{"formula": "amorphous In-Zn oxide (In:Zn = 1:2)", "case": "O atom (bonded to 4 Zn; 3.85 Å from the defect) at two interstitial H from a split H2 (charge 0; as one H on metal and a hydroxyl; the metals nearest to either H are Zn at 1.6 Å, Zn at 2.4 Å, Zn at 2.4 Å, Zn at 2.5 Å and In at 2.6 Å)", "xc": "LAK on r²SCAN geometries", "remark": "such values missed their lab check; a learned potential made the glass", "¹⁷O NMR quadrupolar coupling parameter C_Q [MHz]": -2.48}